Task: estimate the DFT (r2SCAN) result for the yttrium palladium silicide Y4Pd12Si (space group Im-3m).
Answer: calculated bandgap energy 0.00 eV

Q: What does hybrid DFT (HSE06) give for the cesium lutetium chloride Cs3Lu2Cl9 (space group R-3c)?
A: The calculated bandgap energy is 6.51 eV.

Q: What does DFT (r2SCAN) give for the Ba-Pt-Ag compound Ba7PtAg4 (space group Cm)?
A: The calculated bandgap energy is 0.00 eV.

Q: What does hybrid DFT (HSE06) give for CrAsTe4 (space group P2/m)?
A: The calculated bandgap energy is 0.00 eV.

Task: estimate the hybrid DFT (HSE06) result for C5H7N3OS2 (space group P-1).
Answer: calculated bandgap energy 3.74 eV

Task: estimate the hybrid DFT (HSE06) result for the barium scandium phosphide Ba3ScP3 (space group P2_1/c).
Answer: calculated bandgap energy 1.99 eV

Task: estimate the hybrid DFT (HSE06) result for Nd5O10Te2Cl3 (space group C2/m) (remark: 4f levels left out).
Answer: calculated bandgap energy 4.78 eV

Task: estimate the hybrid DFT (HSE06) result for Rb3TeF (space group Pm-3m).
Answer: calculated bandgap energy 3.15 eV

Q: What does hybrid DFT (HSE06) give for InSiSe3 (space group P-31m)?
A: The calculated bandgap energy is 1.64 eV.

Q: What does r²SCAN+U give for the nickel scandium gallium oxide NiScGaO4 (space group Imma)?
A: The calculated bandgap energy is 2.95 eV.

Task: estimate the hybrid DFT (HSE06) result for the silver bismuth molybdenum oxide AgBiMo2O8 (space group I-4m2).
Answer: calculated bandgap energy 3.37 eV

Task: estimate the hybrid DFT (HSE06) result for ZnCaOSe (space group P6_3mc).
Answer: calculated bandgap energy 3.25 eV

Task: estimate the hybrid DFT (HSE06) result for RbS2 (space group I-42d).
Answer: calculated bandgap energy 3.01 eV

Task: estimate the hybrid DFT (HSE06) result for InZr3N2 (space group P63/mmc).
Answer: calculated bandgap energy 0.00 eV

Q: What does hybrid DFT (HSE06) give for the platinum scandium sulfide PtSc6S4 (space group Cmcm)?
A: The calculated bandgap energy is 0.00 eV.

Q: What does hybrid DFT (HSE06) give for the barium tungsten nitride Ba3WN4 (space group Pnma)?
A: The calculated bandgap energy is 3.11 eV.